Simulation summary

1. SnPtS2Se2, free-standing 2D crystal, biaxially strained in plane by -1.2%: DFT (PBE) hole effective mass (harmonic mean over directions) 0.398 m_e, strain energy 3.542 meV per atom, mean normal membrane stress (tension positive) -1.121 N/m
2. SiGe7 (Amm2, #38), uniaxial strain ∥ [010]: +1%: GFN1-xTB (tight binding) (remark: without LO-TO splitting) maximum zone-center phonon frequency (no LO-TO splitting) 309 cm⁻¹
3. SrCaSn2O6 (I-42m, #121): LAK (remark: doubtful: it includes the strain energy of another functional's geometry) E_f -2.6 eV/atom
4. Sc2InN3 (C2/m, #12), +1.6% equibiaxial strain in (001): DFT (PBEsol) calculated minimum direct band gap 1.092 eV
5. PbSnS2 (R-3m, #166): rev-vdW-DF2 mean atomic volume 26 Å³/atom
6. ScFeCl6, free-standing 2D crystal: DFT (PBEsol) ionization potential 7.3 eV
7. beta-tin germanium: DFT (PBE) wavenumber of the lowest-lying optical phonon at the Brillouin zone centre (negative if imaginary) 67.54 cm⁻¹
8. W2MoO9 (Cmmm), -2.25% biaxial strain in the (001) plane, other dimensions held: DFT (PBEsol) strain energy 23.86 meV per atom, mean biaxial stress (tension positive) -11.38 GPa
9. Cs4Cr2S5 (Cm, #8): DFT-LDA (remark: doubtful) electron effective mass m* 1.92 m_e
10. SnBi2Te4 (I-4m2, #119), uniaxial strain ∥ [001]: +1%: GFN1-xTB (tight binding) mean atomic volume 31 Å³/atom
11. Fe3Cu4In (Pmmm): MACE-MPA-0 (machine-learned potential) polycrystalline shear modulus in the Voigt-Reuss-Hill approximation 39.91 GPa, modulus of elasticity (Hill average) 108.3 GPa
12. VTaC2 (P-6, #174), under an applied pressure of 15 GPa: DFT (PBEsol) a-axis lattice constant 4.864 angstrom, c lattice constant 5.803 angstrom, density 10.72 g/cm³, average distance from each atom to its closest neighbor 2.027 angstrom, min. V–1NN distance 1.976 angstrom, longest V bond length in the first coordination shell 2.050 angstrom
13. LaNiAl2 (Cmmm, #65): vdW-DF-cx calculated E_gap 0.0 eV
14. fluorite-type Al2Cu, -3% equibiaxial strain in (001): DFT (PBE) wavenumber of the lowest-lying optical phonon at the Brillouin zone centre (negative if imaginary) 250.0 cm⁻¹
15. TiWS2Se2, free-standing 2D crystal: GFN1-xTB (tight binding) (remark: doubtful: the cell isn't fully relaxed) average DOS within approximately ±0.2 eV of the Fermi level 0.924 states/eV per atom
16. TaVS5 (Pm, #6), under an applied pressure of 0.5 GPa: DFT (PBE) longest S bond length in the first coordination shell 2.859 angstrom, ΔV/V_0 -2.079 %